First-principles data

| Crystal | Symmetry | System | Theory | Near-Fermi-level density of states (DOS, window half-width ≈ 0.4 eV) [states/eV per atom] | Spin polarization near E_F [%] | net spin magnetic moment per cell [μ_B] | max. atomic spin moment m_s [μ_B] |
|---|---|---|---|---|---|---|---|
| CFeY | P4₂/mmc | La atom occupying an Y lattice site, 1/8 substitution | r²SCAN | 0.643 | -44.27 | 13.34 | 1.957 |
| fluorite-type Al₂Pt | - | Mn atom occupying a Pt lattice site, 1/8 substitution | r²SCAN | 0.415 | -7.06 | 2.902 | 3.074 |